compound & symmetry & system & theory & remark & result \\
\hline
tetragonal Hf$_3$TaMn$_4$ & P4/mmm & bismuth atom occupying a tantalum lattice site, substitution level 1/4 & MS0 & - & D(E) averaged from about 0.4 eV below to about 0.4 eV above E$_F$ 0.754 states/eV per atom; spin polarization near E$_F$ -44.68 %; highest spin moment of any atom 0.769 μ_B \\
LaZrGe & I4/mmm & neutral Ge vacancy, 30-atom cell & DFT (PBEsol) & - & D(E) averaged from about 0.4 eV below to about 0.4 eV above E$_F$ 1.233 states/eV per atom \\
hexagonal NbNiSn & P6$_3$/mmc & zinc atom occupying a tin lattice site, substitution level 1/12 & SOGGA11 & - & D(E) averaged from about 0.4 eV below to about 0.4 eV above E$_F$ 0.959 states/eV per atom \\
Co6BGe2 & P-62m & neutral Co-on-Ge antisite, 27-atom cell & r2SCAN meta-GGA & - & D(E) averaged from about 0.4 eV below to about 0.4 eV above E$_F$ 0.787 states/eV per atom; spin polarization near E$_F$ -68.03 %; net spin magnetic moment per cell 26.18 μ_B; highest spin moment of any atom 1.910 μ_B \\
orthorhombic Fe$_5$Co$_6$Ga & Immm & neutral iron antisite on the cobalt site (next to 6 Co, 6 Fe and 2 Ga), simulation box of 24 atoms & r2SCAN meta-GGA & - & D(E) averaged from about 0.4 eV below to about 0.4 eV above E$_F$ 0.314 states/eV per atom; spin polarization near E$_F$ -6.17 %; net spin magnetic moment per cell 49.05 μ_B; highest spin moment of any atom 3.063 μ_B \\
cubic Mo$_6$PtGa & Pm-3 & - & HSE06 hybrid DFT & - & D(E) averaged from about 0.4 eV below to about 0.4 eV above E$_F$ 0.485 states/eV per atom \\
2H-NbS2 & P63/mmc & La substituting for Nb, 1 in 8 & rVV10 & - & D(E) averaged from about 0.4 eV below to about 0.4 eV above E$_F$ 0.638 states/eV per atom \\
HfNbV2C4 & R3m & B substituting for C (site 8 of 8), 4.17% B & DFT (PBEsol) & - & D(E) averaged from about 0.4 eV below to about 0.4 eV above E$_F$ 0.409 states/eV per atom \\
CaRuFeP2 & I-4m2 & neutral P vacancy, 25-atom cell & r2SCAN meta-GGA & doubtful & D(E) averaged from about 0.4 eV below to about 0.4 eV above E$_F$ 0.475 states/eV per atom; spin polarization near E$_F$ -7.16 %; net spin magnetic moment per cell 2.887 μ_B; highest spin moment of any atom 2.076 μ_B \\
Zr3InCN & P-3m1 & neutral Zr vacancy (next to 3 C), 36-atom cell & r2SCAN+D3(BJ)-ATM & - & D(E) averaged from about 0.4 eV below to about 0.4 eV above E$_F$ 0.417 states/eV per atom \\
monoclinic Mg$_6$Sn$_5$Bi & C2/m & - & MS-PBEl & - & D(E) averaged from about 0.4 eV below to about 0.4 eV above E$_F$ 0.402 states/eV per atom \\
tetragonal La$_2$Zn$_4$Ga$_3$Sn & P-4m2 & - & DFT-LDA & - & D(E) averaged from about 0.4 eV below to about 0.4 eV above E$_F$ 0.269 states/eV per atom \\